Calculations on the NiAs-type CrSb (10-10) surface (7.0 Å thick film) with PBE yield a workfunction of 4.83 eV.
Calculations on magnesium on the silicon site (site 3 of 5) in Sn<sub>3</sub>Si<sub>5</sub> in P3m1, #156 (site fraction 1/20) with r2SCAN yield a lattice parameter along the a axis of 4.122 Å, a c-axis length of 13.91 Å, an average distance from the impurity site to the 4 nearest atoms of 2.681 Å and a relative change in mean atomic volume of 1.124 %.
Calculations on the PtNiGe<sub>2</sub> (010) surface in P2<sub>1</sub>/m, #11 (3.6 Å thick film) with PBE yield a N(E) within ~0.2 eV of E<sub>F</sub> of 0.557 states/eV per atom.
Calculations on the (10-10) surface of wurtzite AlAs in P63mc (10.5 Å film) with PBE yield a calculated direct gap E<sub>g</sub>,dir of 1.664 eV. Experiment gives bulk AlAs (F-43m) a smallest direct gap of 3.02 eV (298 K, at zone centre).
With optB88-vdW, we obtain for rhombohedral LaAlO<sub>3</sub> a m<sub>h</sub>* (harmonic average over directions) of 1.642 m0.
With PBE, we obtain for cadmium on the aluminum site (site 2 of 3) in Al<sub>2</sub>O<sub>3</sub> in R-3, #148 (site fraction 1/16) (remark: doubtful) a substitutional energy of 7.69 eV.
Calculations on gallium on the germanium site (next to 3 S) in SnGeSSe in Pm, #6 (site fraction 1/8) with r2SCAN+rVV10 yield a lattice parameter along the a axis of 4.583 Å, a unit cell dimension b of 3.843 Å, a c-axis length of 10.96 Å, an average distance from the impurity site to the 3 nearest atoms of 2.467 Å and a relative change in mean atomic volume of -0.517 %.
Calculations on a slab cut parallel to the (110) plane of MnNi<sub>2</sub> (≈8-Å-thick layer) with PBE yield a N(E) within ~0.2 eV of E<sub>F</sub> of 1.116 states/eV per atom, a spin polarisation near the Fermi level of -22.85 % and a maximum spin magnetic moment on a single atom of 3.881 Bohr magnetons.